First-principles data

Cr<sub>2</sub>Cs<sub>2</sub>Cl<sub>5</sub>F (No. 5) by r2SCAN+U+rVV10 => formation energy -1.97 eV/atom